Calculated properties

crystal, symmetry, case, method, remark, formation energy from the elements [eV/atom]
ZrCo₄Al₅, P4/mmm, -, DFT (LDA), doubtful: it includes the strain energy of another functional's geometry, -0.62
Pb₂CuO₂Cl₂, I4/mmm, -, r2SCAN+rVV10, -, -1.22
LaPdCuZn, R3m, -, WC, doubtful: it includes the strain energy of another functional's geometry, -0.42
NbTi₂SnS₈, P3m1, -, r2SCAN-L, doubtful: it includes the strain energy of another functional's geometry, -1.13
TiWMn₄, F4̄3m, -, RPA@PBEsol, doubtful: it includes the strain energy of another functional's geometry, -0.12
AuSn2Bi, R-3m, -, WC, doubtful: it includes the strain energy of another functional's geometry, 0.01
Sn₃Ge₃Si₂, R3m, -, DFT-PBEsol, -, 0.14
CrRh₆Au, P4/mmm, -, AM05, doubtful: it includes the strain energy of another functional's geometry, -0.01
Mg₃Au₂Zn, Cmmm, -, TM, doubtful: it includes the strain energy of another functional's geometry, -0.35
ZrPt2S2Se4, Cm, -, PET-OMat-S+D3(BJ) (machine-learned potential), -, -0.73
TiMo₃Se₆Te₂, Cm, -, rev-vdW-DF2, -, -0.62
Y₃Rh₂Pt, P4/mmm, -, MS-PBEl, -, -0.95
KIn₃As₂Se₂, P4̄m2, -, DFT-PBEsol, -, -0.48
MgScZr, I4mm, -, MS2, -, -0.05
AuGa, P2₁/m, -, optPBE-vdW, doubtful: it relaxed to a cell whose proportions differ from the given one's by over 8%, -0.21
Ag2Al2S2TeSe, P1, P1 order with 58% unlike pairs, PET-OMat-S (machine-learned potential), -, -0.55